Calculated properties

compound & space group & case & functional & remark & result \\
\hline
Ta3W13 & Amm2 & neutral W vacancy (site 1 of 7), 32-atom cell & PBEsol & - & density of states within about 0.4 eV of the Fermi level 0.505 states/eV per atom \\
SrZn2AlSi & I4mm & (100) surface, 4.2 Å film & r2SCAN+D3(BJ) & - & surface energy 1.13 J/m² \\
Ga$_7$N$_3$P$_4$ & No. 8 & Si$_{Ga}$ defect (site 4 of 7), site fraction 1/21 & r2SCAN & - & lattice constant a 6.206 Å; lattice constant b 3.582 Å; lattice constant c 20.62 Å; mean distance from the doped site to its nearest neighbour 1.746 Å; change in volume per atom 0.102 % \\
lanthanum copper zinc silicide La$_2$CuZnSi$_2$ & No. 187 & (11-20)-oriented surface, 4.2 Å thick film & r2SCAN & - & surface energy 1.28 J/m² \\
copper silver gold oxide CuAgAu$_2$O$_4$ & No. 11 & - & LDA & doubtful: it includes the strain energy of another functional's geometry & energy of mixing from AgAuO2 and CuAuO2 in the P21/m structure 36.04 meV/atom \\
Sc$_4$GaC$_2$Sb & No. 187 & (11-20)-oriented surface, 6.6 Å thick film & PBEsol & - & surface energy 1.43 J/m² \\
neptunium dodecaboride & No. 225 & (001)-oriented surface, 3.7 Å thick film & r2SCAN & - & density of states within about 0.2 eV of the Fermi level 0.400 states/eV per atom; spin polarisation near the Fermi level 30.47 %; largest spin moment on one atom 3.378 μB \\
Cs2RuCl6 & Fm-3m & - & AM05 & - & net magnetic moment 0.22 μB per atom \\